| Compound | Functional | Remark | Single-path hopping rate in the most favorable direction at 25 °C [s⁻¹] | Single-path hopping rate in the most favorable direction at 100 °C [s⁻¹] | Single-path hopping rate in the most favorable direction at 250 °C [s⁻¹] | Single-path hopping rate in the most favorable direction at 400 °C [s⁻¹] |
|---|---|---|---|---|---|---|
| lone Cu adatom on Ru(0001) with Cu substituting for one in four surface-layer atoms | transition-state theory on RPBE with r²SCAN+rVV10's prefactor | not checked against measurements; the added element's arrangement is assumed | 3e+08 | 1.8e+09 | 1.3e+10 | 4e+10 |